DFT results

| Formula | System | Functional | Work function φ [eV] |
|---|---|---|---|
| NbW<sub>3</sub>S<sub>8</sub> | nanosheet, uniaxial Δa/a<sub>0</sub> = -2.4%, with a the shortest lattice vector | r²SCAN | 5.9 |